Simulation summary

copper dialuminide (CuAl2) [I4/mcm], Bi-for-Al substitution | r2SCAN meta-GGA | μ(Bi) 0 μ_B | trace of the relaxation volume tensor 15.2 Å3 | closest Bi-Cu contact 2.71 angstrom | closest Bi-Al contact 2.82 angstrom
NiAl [Pm-3m], Bi migration by the vacancy mechanism, starting from Bi on Ni's site and a vacancy of Ni, whose lowest pair has Bi moved to Al's site | r2SCAN meta-GGA | m_Bi at the TS 0 μ_B | saddle-point relaxation volume 22.3 Å3 | closest Bi-Ni contact in the saddle-point configuration 2.43 angstrom | closest Bi-Al contact in the saddle-point configuration 2.78 angstrom